DFT results

Si$_{0.5}$Se$_{0.5}$ glass was studied in r2SCAN+rVV10 (remark: a learned potential made the glass), where its density equals 3.229 g/cm³, its Young's modulus equals 32.461 GPa, its mean coordination equals 3.007, its mean bond length equals 2.321 Å and its formation energy equals -0.230 eV/atom.
Si$_{0.89}$B$_{0.11}$ glass (ρ = 2.244 g/cm³) was studied in r2SCAN+rVV10 (remark: a learned potential made the glass; this method failed its lab check; its conductivities tend to be low), where its Allen-Feldman thermal conductivity at 300 K equals 0.765 W/(m K) and its thermal diffusivity at 300 K equals 0.451 mm²/s.
Within r2SCAN with HSE06's shift, amorphous Zn79In21 oxide (remark: a learned potential made the glass) is found to have a refractive index at 633 nm of 2.148.
Si$_{0.67}$B$_{0.33}$O$_x$N$_y$ glass (N/(N+O) = 0.38) was studied in r2SCAN+rVV10 (remark: a learned potential made the glass), where its mean Born charge (B) equals 2.13 e, its mean Born charge (N) equals -2.06 e, its mean Born charge (O) equals -1.75 e and its mean Born charge (Si) equals 3.25 e.
Sn$_{0.56}$Zn$_{0.38}$Zr$_{0.06}$O$_{1.62}$ glass was studied in r2SCAN+rVV10 (remark: a learned potential made the glass), where its Cahill-Pohl minimum thermal conductivity at 300 K equals 0.99 W/(m K), its Cahill-Pohl minimum thermal conductivity at high temperature equals 1.1 W/(m K), its longitudinal speed of sound equals 5.39 km/s and its transverse speed of sound equals 2.75 km/s.
Si$_{0.8}$Mg$_{0.2}$O$_x$N$_y$ glass (N/(N+O) = 0.8) was studied in r2SCAN+rVV10 (remark: a learned potential made the glass), where its density equals 2.959 g/cm³, its Young's modulus equals 204.778 GPa, its mean coordination of the cations equals 4.144, its mean bond length equals 1.817 Å and its formation energy equals -1.461 eV/atom.
Al$_{0.62}$Ti$_{0.38}$O$_{1.69}$ glass was studied in r2SCAN+rVV10 (remark: a learned potential made the glass), where its electronic dielectric constant equals 3.91 and its static dielectric constant equals 16.8.
Within r2SCAN, Mo$_{31}$Si$_{19}$W$_{50}$ glass (remark: a learned potential made the glass) is found to have a density of 13.6 g/cm³.